Calculated properties

- amorphous HfO2 film surface with an areal OH density of 6.7/nm², reaction [C2H5O]* + Ru(EtCp)2 → EtCp* + [C2H5O]Ru(EtCp) (Ru(EtCp)2 = bis(ethylcyclopentadienyl)ruthenium) at a full inhibitor layer of ethanol (bound by EtOH + OH* → C2H5O* + H2O; 5.9 per nm²), less one molecule per cell,, 1.19 nm² periodic slab, gas held at 10 Pa: transition-state theory on ωB97M-V//r2SCAN+rVV10 (remark: not checked against measurements; from a constrained structure, not a true saddle; one patch of a glass that a learned potential made; with estimated vibrations) log10 of the rate constant of the reaction from the adsorbed state in s⁻¹ (250 °C) -43.3
- an O vacancy with added N near the interface of amorphous Al2O3 on amorphous In3GaZn2O8, 2.6 Å into the amorphous In3GaZn2O8 from interface 1: DFT-HSE06 (remark: one site in one model; shallow levels aren't counted; includes a wider rearrangement of the stack) stable charge with the Fermi level at the VBM of amorphous In3GaZn2O8 3 e, stable charge with the Fermi level at the CBM of amorphous In3GaZn2O8 -1 e
- MgSiO3 in the amorphous state, reaction Mg-O + H2O → Mg-OH + H-O of one molecule with one Mg-O bond, average of 3 typical bonds: PBE0-D3(BJ) on r2SCAN+rVV10 geometries (remark: the same calculation in r2SCAN+rVV10 missed its lab check on reaction energies; a learned potential made the glass; the search is unsure in glasses with a metal; many such bonds gave no path; at some sites the attacked bond doesn't fully break; at some sites the product is barely a minimum) reaction energy (from the free gas and the empty glass, negative if favourable) 0.54 eV
- non-crystalline In-Ga oxide of metal composition In:Ga = 3:1, Ga atom (bonded to 4 O; 3.78 Å from the defect) at interstitial H (charge -1; as a hydroxyl; nearest metals In at 2.6 Å, In at 2.6 Å, In at 2.6 Å, In at 2.8 Å and In at 3.1 Å): LAK on r2SCAN geometries (remark: such values missed their lab check; a learned potential made the glass; it may ionize in a larger cell; metals trap two of the electrons, and in HSE06 such forms are almost never as stable as charge +1; includes a lasting rearrangement of the glass) quadrupole coupling C_Q of ⁷¹Ga -20.3 MHz
- 0.25 ML O(fcc)/Ir(111)-(2×2), Al atom (bonded to 3 C, and to O of the surface) of intact adsorbed AlEt3, surface coverage 0.98 nm⁻²: PBEsol ΔSCF on r2SCAN+rVV10 geometries (remark: its lab check passed, but had no case like this; its calibration, in a metal, may not carry over; at best metastable, as a reacted form is lower) core-level Al 2p3/2 binding energy (from the Fermi level, calibrated to one measured line) 71.55 eV
- gaseous GeMe3(OSiMe3): PBE0-D3(BJ) dipole moment 1.36 D, HOMO energy -7.50 eV, computed HOMO-LUMO gap 7.16 eV, zero-point energy 591.6 kJ/mol, standard entropy at 298 K 538 J/(mol K), harmonic wavenumber of the strongest infrared band 999 cm-1
- NMe3 adsorbed on TiN(111), with a full layer of NH in the places of the next N, adsorbed as the whole molecule, 1.08 per square nanometre: rev-vdW-DF2 (remark: not checked against measurements; an idealized termination) adsorption energy (negative if bound) -0.42 eV
- InGaZnO4 (P2/m), N on O's site, Ga and Zn ordered in rows, charge 0, Cs symmetry, atom: the defect's N, with 2 Ga and 1 Zn as neighbours: DFT-r2SCAN on-site force constant (stiffest axis, with all other atoms held) 21.4 eV/Å², on-site force constant (middle axis, with all other atoms held) 17.6 eV/Å², on-site force constant (softest axis, with all other atoms held) 6.98 eV/Å²